* CoPtAl2 [P4/mmm]: HSE06 (remark: doubtful: it includes the strain energy of another functional's geometry) energy of mixing from CoAl and PtAl in the Pm-3m structure 17.22 meV/atom